Computed values

| Formula | Space group | Theory | Elastic stiffness C44 [GPa] | Elastic stiffness C55 [GPa] | Elastic stiffness C66 [GPa] |
|---|---|---|---|---|---|
| MnPt5 | Cmmm, no. 65 | r²SCAN | 110 | 120 | 101 |